Computed values

According to r2SCAN meta-GGA, Zn8Ni4Sc [I4/mmm] (remark: metallic, and in good metals electrons carry most of the heat) has a ratio of bulk modulus to shear modulus of 2.25, a longitudinal wave speed cL of 5.17 km/s, a shear wave velocity of 2.73 km/s, a Debye-averaged speed of sound of 3.05 km/s, a T_Debye of 383 K and a κL,min of 1.1 W/m·K.

According to r²SCAN+rVV10, InNaBr4 [P212121] has a ratio of bulk modulus to shear modulus of 2.15, a longitudinal wave speed cL of 2.38 km/s, a shear wave velocity of 1.28 km/s, a Debye-averaged speed of sound of 1.43 km/s, a T_Debye of 135 K and a κL,min of 0.28 W/m·K.

At the r2SCAN meta-GGA level, Au2Pd3Ti [Cmmm] (remark: metallic, and in good metals electrons carry most of the heat) shows a ratio of bulk modulus to shear modulus of 2.78, a longitudinal wave speed cL of 4.42 km/s, a shear wave velocity of 2.18 km/s, a Debye-averaged speed of sound of 2.45 km/s, a T_Debye of 291 K and a κL,min of 0.78 W/m·K.

At the r²SCAN+rVV10 level, Sb2AsSe2 [C2/m] shows a ratio of bulk modulus to shear modulus of 1.66, a longitudinal wave speed cL of 3.13 km/s, a shear wave velocity of 1.81 km/s, a Debye-averaged speed of sound of 2.01 km/s, a T_Debye of 200 K and a κL,min of 0.42 W/m·K.

At the r2SCAN meta-GGA level, IrFeTi2 [P4/mmm] (remark: metallic, and in good metals electrons carry most of the heat) shows a ratio of bulk modulus to shear modulus of 2.12, a longitudinal wave speed cL of 5.51 km/s, a shear wave velocity of 2.96 km/s, a Debye-averaged speed of sound of 3.31 km/s, a T_Debye of 406 K and a κL,min of 1.1 W/m·K.

At the r²SCAN+U level, CoTi3V2(PO4)6 [P1] shows a ratio of bulk modulus to shear modulus of 2.12, a longitudinal wave speed cL of 8.16 km/s, a shear wave velocity of 4.39 km/s, a Debye-averaged speed of sound of 4.91 km/s, a T_Debye of 635 K and a κL,min of 1.8 W/m·K.

According to r2SCAN meta-GGA, Pd2Te3 [R-3] (remark: metallic, and in good metals electrons carry most of the heat) has a ratio of bulk modulus to shear modulus of 2.76, a longitudinal wave speed cL of 3.27 km/s, a shear wave velocity of 1.61 km/s, a Debye-averaged speed of sound of 1.81 km/s, a T_Debye of 186 K and a κL,min of 0.43 W/m·K.

According to r2SCAN meta-GGA, Al3Pd3Mg [R-3m] (remark: metallic, and in good metals electrons carry most of the heat) has a ratio of bulk modulus to shear modulus of 2.59, a longitudinal wave speed cL of 5.55 km/s, a shear wave velocity of 2.80 km/s, a Debye-averaged speed of sound of 3.14 km/s, a T_Debye of 371 K and a κL,min of 0.97 W/m·K.

At the r²SCAN+rVV10 level, La4As2PTe [P2/m] (remark: metallic, and in good metals electrons carry most of the heat) shows a ratio of bulk modulus to shear modulus of 1.70, a longitudinal wave speed cL of 4.61 km/s, a shear wave velocity of 2.64 km/s, a Debye-averaged speed of sound of 2.94 km/s, a T_Debye of 281 K and a κL,min of 0.57 W/m·K.

According to r2SCAN meta-GGA, AlPd5Ti [P4/mmm] (remark: metallic, and in good metals electrons carry most of the heat) has a ratio of bulk modulus to shear modulus of 2.35, a longitudinal wave speed cL of 5.31 km/s, a shear wave velocity of 2.77 km/s, a Debye-averaged speed of sound of 3.10 km/s, a T_Debye of 372 K and a κL,min of 0.98 W/m·K.

According to r2SCAN meta-GGA, Rh2Ge3 [C2/m] (remark: metallic, and in good metals electrons carry most of the heat) has a ratio of bulk modulus to shear modulus of 2.25, a longitudinal wave speed cL of 5.07 km/s, a shear wave velocity of 2.68 km/s, a Debye-averaged speed of sound of 3.00 km/s, a T_Debye of 353 K and a κL,min of 0.91 W/m·K.

At the r²SCAN+rVV10 level, AgF2 [Pbcn] shows a ratio of bulk modulus to shear modulus of 2.10, a longitudinal wave speed cL of 3.34 km/s, a shear wave velocity of 1.80 km/s, a Debye-averaged speed of sound of 2.01 km/s, a T_Debye of 255 K and a κL,min of 0.70 W/m·K.

According to r2SCAN meta-GGA, MnY2BaS5 [I4/mcm] has a ratio of bulk modulus to shear modulus of 1.99, a longitudinal wave speed cL of 5.10 km/s, a shear wave velocity of 2.80 km/s, a Debye-averaged speed of sound of 3.12 km/s, a T_Debye of 329 K and a κL,min of 0.74 W/m·K.

At the r²SCAN+U level, Cr2CuAgO4 [P-6m2] shows a ratio of bulk modulus to shear modulus of 3.21, a longitudinal wave speed cL of 6.17 km/s, a shear wave velocity of 2.90 km/s, a Debye-averaged speed of sound of 3.26 km/s, a T_Debye of 431 K and a κL,min of 1.3 W/m·K.

According to r²SCAN+U, CoP2O6 (cobalt(II) metaphosphate) [C2/c] has a ratio of bulk modulus to shear modulus of 1.72, a longitudinal wave speed cL of 6.68 km/s, a shear wave velocity of 3.82 km/s, a Debye-averaged speed of sound of 4.24 km/s, a T_Debye of 561 K and a κL,min of 1.6 W/m·K.

At the r2SCAN meta-GGA level, Sn2InSr2 [C2/m] (remark: metallic, and in good metals electrons carry most of the heat) shows a ratio of bulk modulus to shear modulus of 2.17, a longitudinal wave speed cL of 3.32 km/s, a shear wave velocity of 1.77 km/s, a Debye-averaged speed of sound of 1.98 km/s, a T_Debye of 185 K and a κL,min of 0.38 W/m·K.

At the r2SCAN meta-GGA level, GaCo2Ti2 [Immm] (remark: metallic, and in good metals electrons carry most of the heat) shows a ratio of bulk modulus to shear modulus of 3.05, a longitudinal wave speed cL of 5.97 km/s, a shear wave velocity of 2.85 km/s, a Debye-averaged speed of sound of 3.21 km/s, a T_Debye of 401 K and a κL,min of 1.1 W/m·K.

At the r2SCAN meta-GGA level, InBa [I4/mmm] (remark: metallic, and in good metals electrons carry most of the heat) shows a ratio of bulk modulus to shear modulus of 1.89, a longitudinal wave speed cL of 2.81 km/s, a shear wave velocity of 1.57 km/s, a Debye-averaged speed of sound of 1.75 km/s, a T_Debye of 155 K and a κL,min of 0.30 W/m·K.

At the r2SCAN meta-GGA level, Ag3Cu4 [I4/mmm] (remark: metallic, and in good metals electrons carry most of the heat) shows a ratio of bulk modulus to shear modulus of 3.84, a longitudinal wave speed cL of 4.19 km/s, a shear wave velocity of 1.84 km/s, a Debye-averaged speed of sound of 2.08 km/s, a T_Debye of 257 K and a κL,min of 0.75 W/m·K.

According to r2SCAN meta-GGA, TaNbIr6 [P4/mmm] (remark: metallic, and in good metals electrons carry most of the heat) has a ratio of bulk modulus to shear modulus of 1.52, a longitudinal wave speed cL of 5.70 km/s, a shear wave velocity of 3.37 km/s, a Debye-averaged speed of sound of 3.74 km/s, a T_Debye of 453 K and a κL,min of 1.1 W/m·K.

According to r2SCAN meta-GGA, Pd5V4 [I4/mmm] (remark: metallic, and in good metals electrons carry most of the heat) has a ratio of bulk modulus to shear modulus of 2.43, a longitudinal wave speed cL of 5.21 km/s, a shear wave velocity of 2.69 km/s, a Debye-averaged speed of sound of 3.01 km/s, a T_Debye of 368 K and a κL,min of 0.99 W/m·K.

According to r2SCAN meta-GGA, SnCo3Sc2 [P63/mmc] (remark: metallic, and in good metals electrons carry most of the heat) has a ratio of bulk modulus to shear modulus of 2.26, a longitudinal wave speed cL of 5.30 km/s, a shear wave velocity of 2.80 km/s, a Debye-averaged speed of sound of 3.13 km/s, a T_Debye of 370 K and a κL,min of 0.96 W/m·K.

According to r²SCAN+rVV10, BaSrGa [I4mm] (remark: metallic, and in good metals electrons carry most of the heat) has a ratio of bulk modulus to shear modulus of 1.54, a longitudinal wave speed cL of 2.89 km/s, a shear wave velocity of 1.71 km/s, a Debye-averaged speed of sound of 1.89 km/s, a T_Debye of 165 K and a κL,min of 0.30 W/m·K.

At the r2SCAN meta-GGA level, AuScSb2 [Cm] (remark: metallic, and in good metals electrons carry most of the heat) shows a ratio of bulk modulus to shear modulus of 3.31, a longitudinal wave speed cL of 3.60 km/s, a shear wave velocity of 1.67 km/s, a Debye-averaged speed of sound of 1.88 km/s, a T_Debye of 197 K and a κL,min of 0.48 W/m·K.

According to r2SCAN meta-GGA, AlIr3Ca2 [R-3m] (remark: metallic, and in good metals electrons carry most of the heat) has a ratio of bulk modulus to shear modulus of 2.63, a longitudinal wave speed cL of 4.54 km/s, a shear wave velocity of 2.28 km/s, a Debye-averaged speed of sound of 2.56 km/s, a T_Debye of 292 K and a κL,min of 0.74 W/m·K.

At the r²SCAN+rVV10 level, C4H4BaO6 [P212121] shows a ratio of bulk modulus to shear modulus of 2.11, a longitudinal wave speed cL of 4.80 km/s, a shear wave velocity of 2.59 km/s, a Debye-averaged speed of sound of 2.89 km/s, a T_Debye of 398 K and a κL,min of 1.2 W/m·K.

At the r2SCAN meta-GGA level, KMnSe2O8 [P-1] shows a ratio of bulk modulus to shear modulus of 1.49, a longitudinal wave speed cL of 4.16 km/s, a shear wave velocity of 2.48 km/s, a Debye-averaged speed of sound of 2.74 km/s, a T_Debye of 333 K and a κL,min of 0.84 W/m·K.

According to r2SCAN meta-GGA, Al3Pt4ScSr2 [P-4m2] (remark: metallic, and in good metals electrons carry most of the heat) has a ratio of bulk modulus to shear modulus of 3.67, a longitudinal wave speed cL of 3.89 km/s, a shear wave velocity of 1.74 km/s, a Debye-averaged speed of sound of 1.96 km/s, a T_Debye of 213 K and a κL,min of 0.55 W/m·K.

At the r2SCAN meta-GGA level, Ag4Mg3Sc2 [P-3m1] (remark: metallic, and in good metals electrons carry most of the heat) shows a ratio of bulk modulus to shear modulus of 2.87, a longitudinal wave speed cL of 4.32 km/s, a shear wave velocity of 2.11 km/s, a Debye-averaged speed of sound of 2.37 km/s, a T_Debye of 263 K and a κL,min of 0.66 W/m·K.

At the r2SCAN meta-GGA level, Ba6Co25S27 [P-1] shows a ratio of bulk modulus to shear modulus of 1.58, a longitudinal wave speed cL of 4.29 km/s, a shear wave velocity of 2.51 km/s, a Debye-averaged speed of sound of 2.79 km/s, a T_Debye of 315 K and a κL,min of 0.75 W/m·K.

At the r²SCAN+rVV10 level, HgCdS2 [I-42d] shows a ratio of bulk modulus to shear modulus of 4.29, a longitudinal wave speed cL of 3.64 km/s, a shear wave velocity of 1.53 km/s, a Debye-averaged speed of sound of 1.73 km/s, a T_Debye of 176 K and a κL,min of 0.43 W/m·K.

At the r2SCAN meta-GGA level, Zr5TiIn6 [Immm] (remark: metallic, and in good metals electrons carry most of the heat) shows a ratio of bulk modulus to shear modulus of 1.81, a longitudinal wave speed cL of 4.72 km/s, a shear wave velocity of 2.66 km/s, a Debye-averaged speed of sound of 2.96 km/s, a T_Debye of 317 K and a κL,min of 0.72 W/m·K.